First-principles data

vdW-DF-cx run on rhombohedral SrTiH4 in R-3m, rhombohedral finished: density of states within about 0.2 eV of the Fermi level = 0.359 states/eV per atom, shear modulus (Hill average) = 36.56 GPa, Young's modulus (Hill average) = 94.15 GPa, elastic constant C11 = 107.0 GPa, elastic constant C12 = 53.06 GPa, elastic constant C13 = 44.44 GPa
MS0 run on trigonal Ta2ZrS2Se4 in P3m1, trigonal finished: density of states within about 0.2 eV of the Fermi level = 0.583 states/eV per atom
rMS-RPBEl run on orthorhombic HfMoTa2Si4 in Pmmm, orthorhombic finished: density of states within about 0.2 eV of the Fermi level = 0.460 states/eV per atom
PBEsol run on BaNi2Si in P63/mmc finished: density of states within about 0.2 eV of the Fermi level = 0.759 states/eV per atom, shear modulus (Hill average) = 29.80 GPa, Young's modulus (Hill average) = 79.55 GPa, elastic constant C11 = 170.6 GPa, elastic constant C12 = 65.98 GPa, elastic constant C13 = 36.83 GPa
SCAN run on monoclinic CoNi in C2/m, monoclinic finished: density of states within about 0.2 eV of the Fermi level = 0.846 states/eV per atom, mean Fermi velocity = 3.393 10⁵ m/s, spin polarisation near the Fermi level = -69.62 %, largest spin moment on one atom = 1.939 μB; vs observed: CoNi (Fm-3m): ordered moment 1.8 μB (for Co, neutron diffraction)
PBEsol run on hexagonal DyFe3B2 in P6/mmm, hexagonal finished: density of states within about 0.2 eV of the Fermi level = 1.453 states/eV per atom, spin polarisation near the Fermi level = -61.66 %, largest spin moment on one atom = 4.787 μB
PBEsol run on rhombohedral Co3Ni2Cu2 in R3m, rhombohedral, at 3 gigapascals finished: density of states within about 0.2 eV of the Fermi level = 0.901 states/eV per atom, spin polarisation near the Fermi level = -63.43 %, largest spin moment on one atom = 1.600 μB
LDA run on tetragonal Mo2Mn in I4/mmm, tetragonal, constrained to the Nb2Mn lattice finished: density of states within about 0.2 eV of the Fermi level = 1.372 states/eV per atom, mean Fermi velocity = 3.279 10⁵ m/s, spin polarisation near the Fermi level = 43.46 %, largest spin moment on one atom = 1.221 μB
r2SCAN run on NbPd2 in Immm, +3% uniaxial strain along [100], other dimensions held finished: density of states within about 0.2 eV of the Fermi level = 0.609 states/eV per atom, mean Fermi velocity = 5.215 10⁵ m/s, energy relative to the unstrained cell = 11.91 meV/atom, uniaxial stress, positive in tension = 7.674 GPa
PBEsol+D3 run on tetragonal BaMg2Ag4 in I4/mmm, tetragonal finished: density of states within about 0.2 eV of the Fermi level = 0.319 states/eV per atom
PBEsol run on rhombohedral TiHfN2 in R-3m, rhombohedral, at 4 gigapascals finished: density of states within about 0.2 eV of the Fermi level = 0.380 states/eV per atom, mean Fermi velocity = 6.780 10⁵ m/s
PBEsol run on tetragonal CrPt5 in P4/mmm, tetragonal, biaxially strained by -1% in the (001) plane finished: density of states within about 0.2 eV of the Fermi level = 1.201 states/eV per atom, spin polarisation near the Fermi level = 2.87 %, largest spin moment on one atom = 0.309 μB, energy relative to the unstrained cell = 3.689 meV/atom, mean in-plane stress, positive in tension = -4.426 GPa
r2SCAN+rVV10 run on hexagonal Y3Co2Sn4 in P-6, hexagonal finished: density of states within about 0.2 eV of the Fermi level = 0.288 states/eV per atom
PBEsol run on Y5CoHg4 in P4/mmm, at 0.5 GPa finished: density of states within about 0.2 eV of the Fermi level = 0.886 states/eV per atom, spin polarisation near the Fermi level = -4.68 %, largest spin moment on one atom = 0.935 μB
PBEsol run on tetragonal Ta2MnNi in P4/mmm, tetragonal, constrained to the Ta2MnRu lattice finished: density of states within about 0.2 eV of the Fermi level = 0.996 states/eV per atom, mean Fermi velocity = 2.995 10⁵ m/s
SCAN run on hexagonal YSe in P63mc, hexagonal finished: density of states within about 0.2 eV of the Fermi level = 1.727 states/eV per atom, mean Fermi velocity = 1.570 10⁵ m/s, energy relative to the rocksalt structure = 521.6 meV/atom
HSE06 run on orthorhombic DyIrAl2 in Cmcm, orthorhombic (remark: not the ground state) finished: density of states within about 0.2 eV of the Fermi level = 0.413 states/eV per atom, spin polarisation near the Fermi level = 9.79 %, largest spin moment on one atom = 5.089 μB
rev-vdW-DF2 run on LaIrGaSi in Cmcm finished: density of states within about 0.2 eV of the Fermi level = 0.664 states/eV per atom
r2SCAN+SOC run on La2Rh4FeAs3 in P-4m2 finished: density of states within about 0.2 eV of the Fermi level = 0.517 states/eV per atom, largest spin moment on one atom = 3.020 μB, largest orbital moment on one atom, in size = 0.055 μB
PBEsol run on monoclinic Ru7Sn3 in C2/m, monoclinic finished: density of states within about 0.2 eV of the Fermi level = 1.125 states/eV per atom
r2SCAN-L run on hexagonal V4GaC2As in P-6m2, hexagonal finished: density of states within about 0.2 eV of the Fermi level = 0.573 states/eV per atom
r2SCAN run on trigonal MgLaNi2Sb2 in P-3m1, trigonal, constrained to the MgLaNi2As2 lattice finished: density of states within about 0.2 eV of the Fermi level = 0.456 states/eV per atom
MS-PBEl run on tetragonal PdAuIn4 in P4/mmm, tetragonal finished: density of states within about 0.2 eV of the Fermi level = 0.321 states/eV per atom
PBEsol run on CaZn2Ga in R-3m, on the lattice of CaCu2Ga finished: density of states within about 0.2 eV of the Fermi level = 0.451 states/eV per atom, mean Fermi velocity = 6.685 10⁵ m/s, shear modulus (Hill average) = 28.53 GPa, Young's modulus (Hill average) = 75.06 GPa, elastic constant C11 = 153.9 GPa, elastic constant C12 = 54.10 GPa